DFT results

Compound & Symmetry & Functional & Plasma frequency [eV] & Root-mean-square Fermi velocity [×10⁵ m/s] & Resistivity–mean free path product (ρλ) [×10⁻¹⁶ Ω m²] & Smallest intraband plasma frequency [eV] & Plasma frequency along the direction where it is highest [eV] & Figure of merit ρλ along the optimal transport axis [×10⁻¹⁶ Ω m²] \\
\hline
hexagonal AlGaN$_2$Sc$_4$ & P$\bar{6}$m2 & r²SCAN & 4.14 & 4.41 & 13.6 & 1.80 & 4.90 & 9.83 \\
hexagonal AuC$_3$Ta$_4$ & P6$_3$/mmc & r²SCAN & 4.25 & 4.62 & 13.3 & 3.08 & 4.73 & 10.8 \\
orthorhombic Al$_3$AuRu$_2$ & Cmmm & r²SCAN & 4.17 & 7.34 & 22.9 & 3.85 & 4.43 & 19.6 \\
tetragonal As$_2$Ni$_7$Sb$_2$Ti & I4/mmm & r²SCAN & 4.18 & 5.04 & 16.0 & 1.56 & 5.00 & 11.3 \\
monoclinic HfP$_4$ScY$_2$ & P2/m & r²SCAN & 4.25 & 8.38 & 23.0 & 4.19 & 4.31 & 22.6 \\
La2Cu7Al12 & P-3 & r²SCAN & 3.98 & 5.74 & 19.5 & 3.26 & 5.11 & 12.7 \\
monoclinic P$_2$Ta$_2$V$_3$ & C2/m & r²SCAN & 3.31 & 2.82 & 14.2 & 3.20 & 3.42 & 13.2 \\
orthorhombic CrPt$_2$Si$_3$ & Pmc2$_1$ & r²SCAN & 2.77 & 5.94 & 40.0 & 1.97 & 3.80 & 22.8 \\
monoclinic O$_8$RbV$_2$W & C2/m & r²SCAN+U & 1.34 & 3.94 & 108 & 0.00 & 1.77 & 62.1 \\
orthorhombic BaIn$_2$Pd$_3$ & Cmcm & r²SCAN & 3.42 & 5.79 & 25.7 & 2.68 & 3.91 & 20.6 \\
tetragonal Pd$_2$RhTi & P4/mmm & r²SCAN & 4.18 & 3.30 & 10.6 & 3.96 & 4.59 & 7.97 \\
tetragonal IrRhZr$_4$ & I422 & r²SCAN & 3.30 & 2.70 & 13.7 & 3.18 & 3.52 & 13.1 \\
orthorhombic CoSi$_3$V$_{12}$ & Pmmm & r²SCAN & 2.30 & 1.70 & 17.6 & 2.14 & 2.40 & 15.7 \\
monoclinic Ga$_3$Mg$_2$Ni$_2$ & C2/m & r²SCAN & 5.29 & 7.57 & 14.3 & 4.03 & 6.48 & 10.2 \\
Sc4Zn3In & R-3m & r²SCAN & 3.44 & 3.33 & 15.2 & 3.29 & 3.52 & 14.7 \\
orthorhombic Dy$_3$Ga$_5$ & Pnma & r²SCAN & 2.33 & 3.08 & 30.9 & 2.10 & 2.60 & 25.5 \\
orthorhombic Te$_2$Y$_3$Zn & Immm & r²SCAN+rVV10 & 2.90 & 4.36 & 26.4 & 2.53 & 3.35 & 19.9 \\
Sc6CS2 & P21/c & r²SCAN & 1.75 & 1.68 & 29.1 & 1.44 & 1.92 & 24.8 \\
orthorhombic In$_6$MgNi$_6$ & Immm & r²SCAN & 4.08 & 5.13 & 16.9 & 2.99 & 5.49 & 10.2 \\
orthorhombic B$_4$Ca$_2$Co$_2$Ir$_2$Rh & Fmmm & r²SCAN & 3.11 & 3.35 & 18.5 & 2.94 & 3.26 & 16.3 \\
tetragonal Au$_3$NbPd$_4$ & I4/mmm & r²SCAN & 3.51 & 3.91 & 17.5 & 2.34 & 3.97 & 13.4 \\
V3Cr2Mn & P4/mmm & r²SCAN & 5.09 & 4.22 & 8.90 & 4.67 & 5.28 & 8.08 \\
orthorhombic MoNb$_{15}$ & Cmmm & r²SCAN & 6.97 & 5.05 & 5.55 & 6.40 & 7.90 & 4.34 \\
TiCrMn & Imma & r²SCAN & 3.73 & 3.60 & 13.6 & 3.41 & 4.24 & 10.6 \\